Task: estimate the hybrid DFT (HSE06) result for a (11-20) slab of SrGa5 (P6/mmm) (slab thickness = 6.8 Å).
Answer: calculated band-gap energy 0.00 eV

Q: What does vdW-DF3-opt1 give for a (110) slab of Hf2Zr2TiN5 (I4mm) (slab thickness = 9.0 Å) (remark: doubtful: it includes the strain energy of another functional's geometry)?
A: The surface energy per unit area is 1.76 J m⁻².